Simulation summary

BaSrCdF$_6$ (P3m1), element: F, temperature: 800, vacancies: 0
functional: PET-MAD, by classical dynamics
base-10 logarithm of the tracer self-diffusion coefficient of fluorine (or an upper bound on it) in the perfect lattice at 800 K, from molecular dynamics with a universal machine-learning potential: -5.69 cm²/s
log₁₀ σ$_{ion}$ of F (value or upper limit, 800 K, perfect crystal, uMLIP-MD): -0.39 S/cm
Arrhenius activation energy of F diffusivity in the defect-free lattice from MD with a universal interatomic potential: 0.48 eV

Rb$_2$HfF$_6$ (P$\bar{3}$m1), element: F, temperature: 800, vacancies: 0
functional: PET-MAD, by classical dynamics
remark: an upper limit
base-10 logarithm of the tracer self-diffusion coefficient of fluorine (or an upper bound on it) in the perfect lattice at 800 K, from molecular dynamics with a universal machine-learning potential: -8.32 cm²/s
log₁₀ σ$_{ion}$ of F (value or upper limit, 800 K, perfect crystal, uMLIP-MD): -3.42 S/cm

KBiF4 (I41/amd), element: F, temperature: 800, vacancies: 0
functional: PET-MAD, by classical dynamics
base-10 logarithm of the tracer self-diffusion coefficient of fluorine (or an upper bound on it) in the perfect lattice at 800 K, from molecular dynamics with a universal machine-learning potential: -4.78 cm²/s
log₁₀ σ$_{ion}$ of F (value or upper limit, 800 K, perfect crystal, uMLIP-MD): 0.25 S/cm
Arrhenius activation energy of F diffusivity in the defect-free lattice from MD with a universal interatomic potential: 0.18 eV

KPb$_3$F$_7$ (R3m), element: F, temperature: 800, vacancies: 0
functional: PET-MAD, by classical dynamics
base-10 logarithm of the tracer self-diffusion coefficient of fluorine (or an upper bound on it) in the perfect lattice at 800 K, from molecular dynamics with a universal machine-learning potential: -4.61 cm²/s
log₁₀ σ$_{ion}$ of F (value or upper limit, 800 K, perfect crystal, uMLIP-MD): 0.40 S/cm
Arrhenius activation energy of F diffusivity in the defect-free lattice from MD with a universal interatomic potential: 0.21 eV

ScZrF$_7$ (Cmmm), element: F, temperature: 800, vacancies: 0
functional: PET-MAD, by classical dynamics
base-10 logarithm of the tracer self-diffusion coefficient of fluorine (or an upper bound on it) in the perfect lattice at 800 K, from molecular dynamics with a universal machine-learning potential: -5.84 cm²/s
log₁₀ σ$_{ion}$ of F (value or upper limit, 800 K, perfect crystal, uMLIP-MD): -1.15 S/cm
Arrhenius activation energy of F diffusivity in the defect-free lattice from MD with a universal interatomic potential: 0.29 eV

Rb2BaHgF6 (P21/c), element: F, temperature: 800, vacancies: 0
functional: PET-MAD, by classical dynamics
base-10 logarithm of the tracer self-diffusion coefficient of fluorine (or an upper bound on it) in the perfect lattice at 800 K, from molecular dynamics with a universal machine-learning potential: -5.65 cm²/s
log₁₀ σ$_{ion}$ of F (value or upper limit, 800 K, perfect crystal, uMLIP-MD): -0.83 S/cm
Arrhenius activation energy of F diffusivity in the defect-free lattice from MD with a universal interatomic potential: 0.38 eV

Ba$_2$Pb$_2$ZnF$_{10}$ (I4/mmm), element: F, temperature: 800, vacancies: 0
functional: PET-MAD, by classical dynamics
remark: from simulated cells that differ widely
base-10 logarithm of the tracer self-diffusion coefficient of fluorine (or an upper bound on it) in the perfect lattice at 800 K, from molecular dynamics with a universal machine-learning potential: -6.35 cm²/s
log₁₀ σ$_{ion}$ of F (value or upper limit, 800 K, perfect crystal, uMLIP-MD): -1.27 S/cm
Arrhenius activation energy of F diffusivity in the defect-free lattice from MD with a universal interatomic potential: 0.72 eV

perovskite KZnF$_3$ (Pm$\bar{3}$m), element: F, temperature: 800, vacancies: 0
functional: PET-MAD, by classical dynamics
remark: an upper limit
base-10 logarithm of the tracer self-diffusion coefficient of fluorine (or an upper bound on it) in the perfect lattice at 800 K, from molecular dynamics with a universal machine-learning potential: -8.29 cm²/s
log₁₀ σ$_{ion}$ of F (value or upper limit, 800 K, perfect crystal, uMLIP-MD): -3.29 S/cm

Na$_2$ZrF$_6$ (P$\bar{1}$), element: F, temperature: 800, vacancies: 0
functional: PET-MAD, by classical dynamics
remark: an upper limit, from simulated cells that differ widely
base-10 logarithm of the tracer self-diffusion coefficient of fluorine (or an upper bound on it) in the perfect lattice at 800 K, from molecular dynamics with a universal machine-learning potential: -6.09 cm²/s
log₁₀ σ$_{ion}$ of F (value or upper limit, 800 K, perfect crystal, uMLIP-MD): -1.05 S/cm

Rb$_2$ZrF$_6$ (P$\bar{3}$m1), element: F, temperature: 800, vacancies: 0
functional: PET-MAD, by classical dynamics
remark: an upper limit
base-10 logarithm of the tracer self-diffusion coefficient of fluorine (or an upper bound on it) in the perfect lattice at 800 K, from molecular dynamics with a universal machine-learning potential: -8.32 cm²/s
log₁₀ σ$_{ion}$ of F (value or upper limit, 800 K, perfect crystal, uMLIP-MD): -3.42 S/cm